HSE06 on r2SCAN geometries predicts that a Zn atom (bonded to 4 O; 2.49 Å from the defect) at an O vacancy holding two H (charge +2; as one H on metal and a hydroxyl; the missing O was bonded to 1 Ga and 2 Zn; nearest metals Ga at 2.1 Å, Zn at 2.2 Å, Zn at 2.5 Å, Zn at 3.3 Å and Ga at 3.9 Å) in InGaZnO4 (amorphous, low density, 5.53 g/cm³) (remark: such values missed their lab check; a learned potential made the glass) has a C_Q(⁶⁷Zn) of -27.1 MHz.

DFT-r2SCAN predicts that a Zn atom (bonded to 4 O; to 3 O without the defect; 2.80 Å from the defect) at an O vacancy (charge +2; the missing O was bonded to 2 In and 2 Zn; nearest metals In at 1.6 Å, Zn at 2.8 Å, In at 2.8 Å, Zn at 3.2 Å and Zn at 3.2 Å) in amorphous In-Zn oxide (In:Zn = 1:3) (remark: such values missed their lab check; a learned potential made the glass; includes a lasting rearrangement of the glass) has a C_Q(⁶⁷Zn) of 24.5 MHz and an EFG asymmetry parameter η of 0.39.